* gas-phase ion-pair formation e⁻ + AsH2Et → AsHEt⁺ + H⁻ + e⁻: r2SCAN-D4//ωB97X-D3(BJ) (remark: not checked against measurements) thermodynamic threshold energy at 0 K 10.31 eV